Compound	Symmetry	Theory	Result
ZnIn2Bi	P4/mmm	r²SCAN+rVV10	quadrupole coupling size (Bi) 220 MHz; highest NQR line (Bi) 36.7 MHz
Ba1 In4 Sn2	P4_2/mnm, no. 136	r2SCAN	quadrupole coupling size (In) 54.9 MHz; highest NQR line (In) 9.15 MHz; field gradient Vzz (Sn) -13.7 ×10²¹ V/m²; field gradient's asymmetry (Sn) 0.02
Zr3PdPt2Al3	P-62m	r2SCAN	quadrupole coupling size (Pd) 120 MHz; highest NQR line (Pd) 36.1 MHz; field gradient Vzz (Al) 0.71 ×10²¹ V/m²; field gradient's asymmetry (Al) 0.68; quadrupole coupling size (Al) 2.51 MHz; highest NQR line (Al) 0.701 MHz
(C12H14N2)Cl2	P-1	r²SCAN+rVV10	quadrupole coupling size (Cl) 6.03 MHz; highest NQR line (Cl) 3.02 MHz
Ba4 Bi1 P2	I-42d, no. 122	r²SCAN+rVV10	quadrupole coupling size (Bi) 10.6 MHz; highest NQR line (Bi) 1.76 MHz; field gradient Vzz (P) -1.96 ×10²¹ V/m²; field gradient's asymmetry (P) 0.17
Ca1 F8 Hf1 Li2	I-4, no. 82	r2SCAN	quadrupole coupling size (Hf) 410 MHz; highest NQR line (Hf) 87.8 MHz
Ba1 Co4 Sn6	I-42m, no. 121	r2SCAN	quadrupole coupling size (Co) 17.7 MHz; highest NQR line (Co) 3.71 MHz
F4 In2 V1	Pbam, no. 55	r²SCAN+U	quadrupole coupling size (V) 2.69 MHz; highest NQR line (V) 0.523 MHz